DFT results

| compound | space group | method | mass per unit volume [g/cm3] | energy above the lowest-energy combination of other phases [meV atom⁻¹] | cohesive energy [eV atom⁻¹] |
|---|---|---|---|---|---|
| NiMnO2 | No. 166 | GGA-PBE | 6.10 | 278 | 4.71 |